Relaxed structures from a DFT study of these cases:
- solid Re(C12H21N2)O3 (C12H21N2 has SMILES Cc1c(C(C)(C)C)n[n-]c1C(C)(C)C); molecular crystal
- gaseous Re(C12H21N2)O3 (C12H21N2 has SMILES Cc1c(C(C)(C)C)n[n-]c1C(C)(C)C)

They can include metastable forms, forms that only their symmetry keeps from distorting, and reference structures, such as a clean host or a free molecule. Many lattices were held, and may come from another functional.

The crystal (Re(C12H21N2)O3), relaxed in rev-vdW-DF2 with the lattice free:
{"group": "P2_1/c", "cell": {"a": 11.126, "b": 9.047, "c": 17.227, "beta": 123.42}, "sites": [["C", "4e", 0.1025, 0.516, 0.7646], ["C", "4e", 0.1641, 0.0243, 0.0016], ["C", "4e", 0.1879, 0.7229, 0.8794], ["C", "4e", 0.2253, 0.5687, 0.8615], ["C", "4e", 0.246, 0.0373, 0.4357], ["C", "4e", 0.2672, 0.193, 0.4446], ["C", "4e", 0.2704, 0.2071, 0.8765], ["C", "4e", 0.2837, 0.2336, 0.5293], ["C", "4e", 0.297, 0.1165, 0.072], ["C", "4e", 0.2985, 0.133, 0.1612], ["C", "4e", 0.3682, 0.5795, 0.867], ["C", "4e", 0.4366, 0.0371, 0.0966], ["H", "4e", 0.0021, 0.5035, 0.7622], ["H", "4e", 0.065, 0.0823, 0.9833], ["H", "4e", 0.0848, 0.5989, 0.7122], ["H", "4e", 0.087, 0.7216, 0.8772], ["H", "4e", 0.127, 0.0896, 0.2447], ["H", "4e", 0.1596, 0.0037, 0.9371], ["H", "4e", 0.1631, 0.1955, 0.8118], ["H", "4e", 0.1673, 0.5835, 0.5325], ["H", "4e", 0.1749, 0.7001, 0.3256], ["H", "4e", 0.1991, 0.186, 0.1469], ["H", "4e", 0.2743, 0.7345, 0.4478], ["H", "4e", 0.3064, 0.0222, 0.19], ["H", "4e", 0.3075, 0.0956, 0.9046], ["H", "4e", 0.3423, 0.2498, 0.8565], ["H", "4e", 0.3549, 0.654, 0.8121], ["H", "4e", 0.3916, 0.1986, 0.2141], ["H", "4e", 0.4048, 0.0284, 0.358], ["H", "4e", 0.4412, 0.0187, 0.0352], ["H", "4e", 0.4413, 0.5719, 0.627], ["H", "4e", 0.4533, 0.6247, 0.9349], ["H", "4e", 0.4675, 0.6004, 0.3518], ["N", "4e", 0.2571, 0.5121, 0.0129], ["N", "4e", 0.2815, 0.1072, 0.5705], ["O", "4e", 0.0347, 0.6537, 0.0278], ["O", "4e", 0.1585, 0.0444, 0.676], ["O", "4e", 0.3218, 0.6877, 0.1765], ["Re", "4e", 0.193, 0.5578, 0.105]]}

A free molecule (12 C, 21 H, 2 N, 3 O and 1 Re atoms), relaxed in rev-vdW-DF2:
39
pbc="F F F"
H 1.578 0.474 -2.24
H 0.319 1.721 -2.252
H -0.048 0.084 -2.813
H 2.181 1.082 2.812
H 0.948 2.367 2.805
H 2.659 2.774 2.516
H 3.333 0.4 0.621
H 3.826 2.106 0.457
H 2.995 1.295 -0.886
H 2.05 3.958 0.437
H 0.325 3.539 0.608
H 1.2 3.149 -0.897
H -0.15 -3.173 -1.307
H -0.165 -2.019 -2.663
H -1.427 -3.267 -2.547
H -3.245 -1.906 0.421
H -1.956 -3.131 0.482
H -3.186 -3.196 -0.807
H -3.299 -0.181 -1.436
H -2.1 -0.202 -2.751
H -3.284 -1.52 -2.613
O 1.057 -1.351 3.676
O -1.548 -0.376 4.127
O -1.128 -2.847 2.888
C 0.108 0.266 -0.668
C 0.626 0.811 0.541
C -0.848 -0.709 -0.299
N -0.039 0.237 1.557
N -0.931 -0.687 1.052
C 0.507 0.653 -2.06
C 1.878 2.022 2.328
C 3.038 1.377 0.209
C 1.288 3.199 0.197
C -0.803 -2.574 -1.961
C -2.57 -2.52 -0.195
C -2.645 -0.833 -2.036
C 1.698 1.846 0.811
C -1.707 -1.647 -1.122
Re -0.536 -1.222 3.008

A free molecule (12 C, 21 H, 2 N, 3 O and 1 Re atoms), relaxed in rev-vdW-DF2:
39
pbc="F F F"
H -0.244 1.609 -2.354
H 0.246 -0.041 -2.776
H 1.436 1.093 -2.123
H 2.09 1.139 2.881
H 0.91 2.467 2.742
H 2.648 2.791 2.512
H 3.309 0.293 0.829
H 3.876 1.953 0.511
H 3.053 1.033 -0.771
H 2.193 3.874 0.355
H 0.445 3.542 0.461
H 1.368 3.037 -0.978
H -0.287 -3.202 -1.183
H -0.178 -2.089 -2.57
H -1.507 -3.266 -2.482
H -3.37 -1.71 0.372
H -2.157 -3.008 0.515
H -3.345 -3.041 -0.814
H -3.242 -0.037 -1.562
H -1.999 -0.21 -2.827
H -3.278 -1.433 -2.67
O 1.219 -1.258 3.693
O -1.511 -0.748 4.108
O -0.659 -3.022 2.699
C 0.061 0.31 -0.654
C 0.626 0.798 0.552
C -0.889 -0.677 -0.289
N -0.007 0.181 1.569
N -0.926 -0.715 1.059
C 0.392 0.763 -2.044
C 1.846 2.059 2.331
C 3.067 1.233 0.31
C 1.41 3.138 0.115
C -0.875 -2.591 -1.885
C -2.712 -2.382 -0.2
C -2.614 -0.762 -2.103
C 1.726 1.804 0.819
C -1.766 -1.59 -1.118
Re -0.353 -1.337 2.968
